Computed values

Within PBE+D3(BJ), ordered AlTe0.5Se0.5 (R3m, #160) is found to have a lattice parameter a of 3.901 Å, a c lattice constant of 24.93 Å, a D_calc of 3.950 g cm⁻³, a mean distance to the closest neighbouring atom of 2.549 Å and an average spacing between adjacent layers of 8.309 Å.

Within DFT-LDA, ScGe2SbS5 (P3m1, #156) (remark: doubtful) is found to have a conduction-band effective mass of 0.79 m_e.